Simulation summary

r²SCAN predicts that Ba₃InGa₂O₈ [C2/m, monoclinic] has an opposite-spin valence band edge below the VBM of 0.02 eV and an energy separation between the spin-up and spin-down conduction band minima of 2.37 eV.
r²SCAN predicts that LaPtAuGa2 [P4/nmm] has a stiffness coefficient c11 of 169 GPa, a stiffness coefficient c12 of 68.5 GPa, a stiffness coefficient c13 of 101 GPa, a stiffness coefficient c33 of 162 GPa, a stiffness coefficient c44 of 39.2 GPa and a stiffness coefficient c66 of 10.2 GPa.
r²SCAN gives Zr₃Mn₂Rh [P4/mmm, tetragonal] a total magnetic moment per atom of 0.00 μB per atom.
r²SCAN gives Zn₂InCr₃S₈ [R3̄m, rhombohedral] a ratio of bulk modulus to shear modulus of 2.06, a longitudinal wave velocity of 5.95 km/s, a transverse wave speed cT of 3.23 km/s, a Debye sound velocity vD of 3.60 km/s, a Debye temperature TD of 404 K and a κ_min of 0.98 W m⁻¹ K⁻¹.
r2SCAN+U gives BaAg₂CuV₂O₈ [P1̄, triclinic] a theoretical bandgap of 1.47 eV.
r2SCAN+rVV10 predicts that C₆H₄N₂O₇ [P2₁, monoclinic] has a formation energy per atom of -0.42 eV per atom.
r²SCAN gives Au₂GeP₂ [C2/m, monoclinic] a N(EF) with SOC of 0.30 per eV per atom.
r2SCAN+rVV10 predicts that Rb₂YbTe₂ [Ibam, orthorhombic] has an electric field gradient (EFG) Vzz at rubidium nuclei of -2.86 ×10²¹ V/m², a ηQ(Rb) of 0.04, an unsigned quadrupole coupling constant (QCC) of Rb of 9.22 MHz, a Rb NQR frequency ν_NQR (highest line) of 4.61 MHz, an electric field gradient (EFG) Vzz at tellurium nuclei of 2.11 ×10²¹ V/m² and a ηQ(Te) of 0.15.
r2SCAN+U predicts that MgTi₂O₄ [P1, triclinic] has an incompressibility of 166 GPa.
r²SCAN predicts that Sc₂MnCu₃ [P6₃/mmc, hexagonal] has a formation energy per atom of -0.19 eV per atom.
r2SCAN+rVV10 predicts that C₁₄H₁₆CuF₆N₈O₆S₂ [P1̄, triclinic] has a total magnetic moment per atom of 0.02 μB per atom.
r2SCAN shifted to the HSE06 gap + SOC predicts that NaTl(BH₄)₂ [R3̄m, rhombohedral] has a refractive index n (λ → ∞) of 1.78, an optical permittivity ε_opt of 3.17, a n at 589 nm of 1.82, a long-wavelength Δn of 0.009, a birefringence Δn at 589 nm of 0.012 and an Abbe's number of 28.
r²SCAN predicts that Hf₃Cu₂Zn₉ [Immm, orthorhombic] has a Bader volume averaged over Hf sites of 15.3 Å3, a Bader volume averaged over Cu sites of 14.1 Å3 and a Bader volume averaged over Zn sites of 15.3 Å3.
r2SCAN+rVV10 gives PmSI [R3̄m, rhombohedral] a formation energy per atom of -2.09 eV per atom.
r2SCAN+rVV10 gives CaY₂Sb₂ [P4/mbm, tetragonal] a bare Drude plasma energy of 1.52 eV, a smallest principal Drude plasma energy ħω_p of 1.27 eV, a lowest plasmon frequency of 14.24 eV, a fraction of incident sunlight absorbed by an opaque specimen of 58 %, a daylight transmittance of a 10 nm film of 39 % and a width of the hyperbolic region of 0.00 eV.
r²SCAN predicts that ZnMnSe₂ [R3m, rhombohedral] has an electron density-of-states effective mass of 0.20 m0, an effective density of states at the conduction band edge at 300 K of 2.2e+18 per cm³, a ΔE to next CB (same spin) of 0.33 eV, a hole effective mass mp* of 0.82 m0, a mh* (DOS) of 1.6 m0 and a valence band effective density of states Nv at 300 K of 4.9e+19 per cm³.